{"formula": "orthorhombic SrAs3F15", "sg": "#19", "xc": "r2SCAN", "formation energy [eV per atom]": -2.64}
{"formula": "monoclinic C4H8N6", "sg": "#14", "xc": "r2SCAN+rVV10", "formation energy [eV per atom]": 0.02}
{"formula": "Rb3La2BiSe6", "sg": "C2/m", "xc": "r2SCAN+rVV10", "formation energy [eV per atom]": -1.70}
{"formula": "monoclinic C11H10Cl2N2", "sg": "#9", "xc": "r2SCAN+rVV10", "formation energy [eV per atom]": -0.09}
{"formula": "orthorhombic PuScFrSe5", "sg": "#63", "xc": "r2SCAN+rVV10", "formation energy [eV per atom]": -1.57}
{"formula": "FeAlF6", "sg": "P-31c", "xc": "r2SCAN+U", "formation energy [eV per atom]": -3.23}
{"formula": "orthorhombic Al6Pd5", "sg": "#71", "xc": "r2SCAN", "formation energy [eV per atom]": -0.83}
{"formula": "monoclinic Nb2K3Se11", "sg": "#14", "xc": "r2SCAN+rVV10", "formation energy [eV per atom]": -0.88}
{"formula": "tetragonal FeHoSi", "sg": "#129", "xc": "r2SCAN", "formation energy [eV per atom]": -0.56}
{"formula": "monoclinic CrAl2InSe6", "sg": "#15", "xc": "r2SCAN", "formation energy [eV per atom]": -0.83}
{"formula": "monoclinic TaTeSe", "sg": "#11", "xc": "r2SCAN+rVV10", "formation energy [eV per atom]": -0.64}
{"formula": "monoclinic PtNa4O4", "sg": "#12", "xc": "r2SCAN", "formation energy [eV per atom]": -1.31}